the reaction Rh(CH2CHCHCH2)(Cp)* → Rh(CH2CHCHCH2)* + (Cp)* on Rh(211) precovered with 1.7 (Cp) per nm², 1.78 nm² cell; harmonic transition-state theory on rev-vdW-DF2 (remark: this method missed its lab check on clean surfaces' barriers; the layer rearranges into a higher form than its reference, and a lower one may exist; the search may have missed a lower arrangement of the layer; may be too fast, as any rise to the separated fragments isn't counted); log10 of the rate constant of the forward reaction in s⁻¹ at 200 °C: 11.0; log10 of the rate constant of the forward reaction in s⁻¹ at 300 °C: 11.4; log10 of the rate constant of the forward reaction in s⁻¹ at 400 °C: 11.7; log10 γ (reaction probability per gas-phase collision with the surface, no blocking by the layer, 300 °C): 0.0
the reaction H2* → 2 H* on Ru(0001) precovered with 11.8 F per nm², 1.02 nm² cell; harmonic transition-state theory on RPBE//rev-vdW-DF2; log10 of the rate constant of the forward reaction in s⁻¹ at 200 °C: 0.2; log10 of the rate constant of the forward reaction in s⁻¹ at 300 °C: 1.9; log10 of the rate constant of the forward reaction in s⁻¹ at 400 °C: 3.0; 300 °C reverse rate constant per site at unit coverages, log10(k/s⁻¹): 5.1; log10 γ (reaction probability per gas-phase collision with the surface, no blocking by the layer, 300 °C): -10.7
surface reaction CH3OH_ads → CH3O_ads + H_ads on Mo(321) with 9.0 × 10¹⁴ cm⁻² of preadsorbed CO, 1.11 nm² of surface per periodic cell; harmonic transition-state theory on rev-vdW-DF2 (remark: this method missed its lab check on clean surfaces' barriers; the layer has a lower arrangement that the search missed; the layer rearranges into a higher form than its reference, and a lower one may exist; the search may have missed a lower arrangement of the layer); log10 of the rate constant of the forward reaction in s⁻¹ at 200 °C: 6.9; log10 of the rate constant of the forward reaction in s⁻¹ at 300 °C: 8.1; log10 of the rate constant of the forward reaction in s⁻¹ at 400 °C: 8.9
Ir(CH2CHCH2)3* dissociation into Ir(CH2CHCH2)2* and CH2CHCH2* on H-precovered Ir(211) (5.5 H/nm²), 1.82 nm² of surface per periodic cell; harmonic transition-state theory on optB88-vdW//rev-vdW-DF2 (remark: the same calculation in rev-vdW-DF2 missed its lab check on clean surfaces' barriers; may be too fast, as any rise to the separated fragments isn't counted); log10 of the rate constant of the forward reaction in s⁻¹ at 200 °C: 10.6; log10 of the rate constant of the forward reaction in s⁻¹ at 300 °C: 11.0; log10 of the rate constant of the forward reaction in s⁻¹ at 400 °C: 11.3